Calculated properties

rev-vdW-DF2 gives Cl substituting for Te (site 1 of 3) in WMoSeTe3 (P3m1) (1 in 12) a theoretical electronic gap between occupied and empty levels of 0.000 eV.

B3LYP predicts that a neutral missing hafnium atom in vacancy-ordered double perovskite caesium hafnium iodide (supercell size: 36 atoms) has a theoretical electronic gap between occupied and empty levels of 1.755 eV.

PBE+D3(BJ) predicts that a neutral S vacancy in Mo2SSe3 (P-3m1) (36-atom cell) has a theoretical electronic gap between occupied and empty levels of 0.000 eV.

PBE+U predicts that Fe substituting for Si (site 2 of 2) in HfZrSi2O8 (I-4m2) (25% Fe) has a theoretical electronic gap between occupied and empty levels of 0.000 eV.